Calculated properties

transition-state theory on r2SCAN+rVV10 predicts that the reaction Si-H + NH3 → Si-NH2 + H2 of one molecule with one Si-H bond in silicon (amorphous, hydrogenated, 10 at.% H, cell formula H12Si108) (at a 1.5 Å bond chosen as representative, where the Si under attack has one H neighbor at 1.50 Å and three Si at 2.30, 2.32 and 2.32 Å, and the leaving H is bound to 1 Si) (remark: not checked against measurements; a learned potential made the glass; other bonds change too; the highest of 2 saddles; includes the molecule's move from another atom, where it may react more easily; no tunnelling or back reaction) has a log10 of the prefactor in s⁻¹ (including the zero-point term, 25 °C) of 14.4, a log10 of the rate constant in s⁻¹ (once the molecule is beside the bond, 400 °C) of 2.1, a log10 of the prefactor in s⁻¹ (including the zero-point term, 400 °C) of 13.7, a log10 of the rate constant in s⁻¹ (once the molecule is beside the bond, 900 °C) of 6.9 and a log10 of the prefactor in s⁻¹ (including the zero-point term, 900 °C) of 13.5. transition-state theory on r2SCAN+rVV10 predicts that an individual B atom on the (100) surface of W (remark: this method missed its lab check on barriers; the slab's magnetism may be an artefact) has a rate per path of hopping in the easiest direction (25 °C) of 5.6e-25 s⁻¹, a rate per path of hopping in the easiest direction (100 °C) of 1.9e-17 s⁻¹, a rate per path of hopping in the easiest direction (250 °C) of 7.1e-09 s⁻¹ and a rate per path of hopping in the easiest direction (400 °C) of 0.00041 s⁻¹. rev-vdW-DF2 + harmonic transition-state theory gives P diffusion toward the bulk at the Rh(100) surface (1.7 P atoms/nm², from the most stable surface site to the most stable site 2.15–4.3 Å below the surface) (remark: not checked against measurements; the saddle leads to a state with a displaced host atom) a log10 of the rate constant in s⁻¹ (200 °C) of -26.4, a log10 of the rate constant in s⁻¹ (300 °C) of -19.6 and a log10 of the rate constant in s⁻¹ (400 °C) of -14.9. r2SCAN on HSE06 geometries predicts that a Ni-on-Hf substitution (Ni(Hf)) in hafnon (hafnium orthosilicate) (charge -2, spin 1, about C2v symmetry, nucleus: Si with 4 O at 1.61 to 1.64 Å, 3.71 Å from the atom with the most spin, mean of 2 alike) has a net spin on the atom (in its Voronoi cell) of 0.001 electrons. r2SCAN on HSE06 geometries predicts that a Hf-on-Al substitution (Hf(Al)) in w-aluminum nitride (charge 0, spin 1/2, about Cs symmetry, nucleus: N with 3 Al at 1.87 to 1.90 Å and 1 Hf at 2.10 Å, 2.1 Å from the atom with the most spin) has a quadrupole coupling eQVzz/h of ¹⁴N of -0.61 MHz and a net spin on the atom (in its Voronoi cell) of 0.048 electrons. RPBE on r2SCAN geometries predicts that a single interstitial Ta atom in a-Ta4N5 (initial guess: largest voids, structure relaxed, mean across sites) (remark: the same calculation in r2SCAN missed its lab check; a learned potential made the glass; the glass settled further at some sites; an estimate, as the glass settled further at some sites; single hops understate the barrier to diffusion) has a solution energy at the easiest hop's saddle (against bulk Ta) of 1.70 eV. harmonic transition-state theory on RPBE//rev-vdW-DF2 gives Co(CH2CHCH2)(CO)3(ads) → Co(CH2CHCH)(CO)3(ads) + H(ads) on CoSi2(111) (Si termination, Co precoverage 6.1 nm⁻²) (in-plane cell area 1.49 nm²) (remark: may be too fast, as any rise to the separated fragments isn't counted; further bonds break past the saddle) a log10 of the reaction probability per collision from the gas (300 °C) of -7.8. DFT-HSE06 predicts that a pair made of an Y-on-Zr substitution and a C-on-O substitution (Y(Zr)–C(O)) in monoclinic zirconium oxide (charge 0, spin 1/2, on the O site with 3 Zr at a mean 2.09 Å, about C1 symmetry, nucleus: O with 3 Zr at 2.04 to 2.15 Å, 2.74 Å from the atom with the most spin) has an isotropic ¹⁷O hyperfine coupling a of -7.92 MHz, an axial ¹⁷O hyperfine coupling b (A∥ = a + 2b) of -3.90 MHz, a net spin on the atom (in its Voronoi cell) of 0.031 electrons, a net s spin on the atom (in its PAW sphere) of 0.001 electrons and a net p spin on the atom (in its PAW sphere) of 0.018 electrons. r2SCAN+rVV10 predicts that one H2 molecule on free-standing monolayer 1H-MoTe2 with a single Te vacancy in the top face (remark: r2SCAN+rVV10 missed its lab check on the few such cases measured; the molecule can also react with the sheet) has an adsorption energy (in its physisorption well on the upper side, negative if bound) of -0.078 eV. HSE06 on r2SCAN geometries gives an O atom (bonded to 3 Ga; to 2 Ga and 1 Zn without the defect; 2.49 Å from the defect) at an O vacancy holding one H (charge +1; as H on metal; the missing O was bonded to 3 Ga; nearest metals Ga at 1.7 Å, Ga at 2.7 Å, Ga at 2.8 Å, Ga at 3.1 Å and Ga at 3.4 Å) in non-crystalline Ga-Zn oxide of metal composition Ga:Zn = 5:1 (remark: such values missed their lab check; a learned potential made the glass) a quadrupole coupling C_Q of ¹⁷O of 4.76 MHz. transition-state theory with Eckart tunneling on ωB97M-V//ωB97X-D3(BJ) gives gas-phase MoO2F2 + (CH3)2NNH2 ⟶ MoO2(CH3N(CH3)NH)F + HF (remark: this method missed its lab check on rates) a log10 of the reaction probability per collision (100 °C, high-pressure limit) of -6.6, a log10 of the reaction probability per collision (200 °C, high-pressure limit) of -6.5, a log10 of the reaction probability per collision (300 °C, high-pressure limit) of -6.4 and a log10 of the reaction probability per collision (400 °C, high-pressure limit) of -6.3. r2SCAN with semicore states gives an In atom (bonded to 5 O at 2.11 to 2.17 Å) in amorphous InGaZnO_x (In/Ga/Zn molar ratio 10/1/1) (undefected host, quenched structure no. 6) (remark: such values missed their lab check, which had only other elements; a learned potential made the glass) a quadrupole coupling C_Q of ¹¹⁵In of 284 MHz. RPBE//rev-vdW-DF2 predicts that the reaction MoI2* + H* → MoI* + HI* on Mo/Si-terminated tetragonal MoSi2(110) (remark: a lower path, on which other bonds change too, may exist) has an activation barrier from the separately adsorbed reactants of 1.97 eV. DFT-r2SCAN predicts that an extra F atom in amorphous W4N (mean over cells) (remark: not checked against measurements; a most stable site has a host atom moved to another place, and a lower one may have been missed; an unconverged hop may be higher; the glass itself settled at a site, which makes this unsure; a cell of the glass isn't fully settled; the settled glass's own saddles weren't calculated, which makes the barrier unsure; a learned potential made the glass) has a zero-point correction to the activation energy of diffusion of -0.01 eV. DFT-r2SCAN gives chlorine incorporated in place of oxygen in an amorphous Ga-Zn-O network (Ga-to-Zn ratio of 2 to 1) (averaged over sites) (remark: a learned potential made the glass; not checked against measurements) a Fermi level, counted upwards from the conduction band minimum, at which the ion takes two electrons and parts into a neutral O vacancy and a distant ion (charge +1) of 0.28 eV. r2SCAN+rVV10 gives the band of the rock of CH3 bonded to C (mixed with the C-C stretch of CH3 bonded to C; the 3rd highest in wavenumber of 3 such; 2 modes per cell) at the reacting site after the step AlMe2(OiPr) → AlMe(OiPr)* + Me* on adsorbate-free Mo(110) (in-plane cell area of 1.1 nm²) (remark: such values missed their lab check in r2SCAN+rVV10; the product may have lower forms) a harmonic wavenumber of the band's lowest mode of 908 cm-1 and a harmonic wavenumber of the band's highest mode of 938 cm-1.